interstitial H near the interface of nitrided SiO2 on 4H-SiC(11-20), 1.5 Å inside a-SiO$_2$ from interface 2, coordinated by 1 N (q = +1) or 1 Si (q = -1) / HSE (remark: one site in one model; its depth differs with its charge; this method missed its lab check) / +1/-1 CTL referenced to the 4H-SiC VBM: 2.57 eV / +1/-1 charge-transition level with respect to the 4H-SiC CBM, positive below it: 0.56 eV / +1/-1 CTL referenced to the VBM of amorphous SiO$_2$: 5.16 eV / E$_c$ − E(+1/-1), amorphous SiO$_2$: 2.31 eV